{"compound": "monoclinic Cs1 I2", "space_group": "C2/m", "method": "HSE06", "theoretical lowest direct bandgap [eV]": 2.03, "theoretical band gap including spin-orbit coupling [eV]": 1.92, "theoretical smallest same-k valence-to-conduction gap with SOC [eV]": 1.94}